Calculated properties

With HSE06, we obtain for Rb2AuBi intermetallic (space group Cmcm, no. 63) (fixed Rb2AgBi cell) (remark: without LO-TO splitting) a highest zone-center phonon of 144 cm-1.

Calculations on δ-Ni2Al3 (space group P-3m1, no. 164) (-2% strain applied along the [11-20] axis) with MEAM (force field) (remark: without LO-TO splitting) yield a highest zone-center phonon of 441 cm-1.